DFT results

[HSE06] monoclinic PdCeCsCl6 [C2]: size of the largest magnetic moment inside any cerium atomic sphere = 0.98 Bohr magnetons
[r2SCAN] La3Ag7Si4 [C2/m]: average QTAIM charge of La = 1.55 e, average QTAIM charge of Ag = -0.36 e, average QTAIM charge of Si = -0.54 e
[r2SCAN] monoclinic Nb2Te2Se [C2/m] (remark: metallic, and in good metals electrons carry most of the heat): electronic thermal conductivity from the Wiedemann–Franz law at 300 K = 4.3 W/m·K, Pugh ratio (K/G) = 1.34, longitudinal wave velocity = 3.72 km s⁻¹, transverse sound velocity = 2.27 km s⁻¹, Debye velocity = 2.51 km s⁻¹, Debye temperature (ΘD) = 260 K, κ_min = 0.56 W/m·K
[r2SCAN+U] monoclinic FeP2O6 [C2/c]: Néel transition temperature = 11 K, mean-field critical temperature = 17 K, Curie–Weiss temperature = 5.4 K, energy width of the spin-wave spectrum = 3.7 meV, fastest spin-wave speed = 0.50 km s⁻¹, minimum magnon velocity v_min = 0.39 km s⁻¹